1. polar orthorhombic (Pca21) HfO2 with Sr on 6.25% of the cation sites and compensating vacancies on 3.12% of the O sites, (001) film at 0% biaxial strain, one quasi-random Hf30Sr2O62 cell: r2SCAN+rVV10 density 10.065 g/cm^3, effective phonon frequency of the polar modes 299 cm⁻¹